Formula; Symmetry; System; Method; Density of states within about 0.2 eV of the Fermi level [states/eV per atom]
In2AlPAs2; P-3m1; (10-10) surface, 6.7 Å film; r²SCAN+SOC; 0.173
La₂BiTe; I4₁/amd, No. 141; (101)-oriented surface, d_slab = 11.6 Å; HISS; 0.339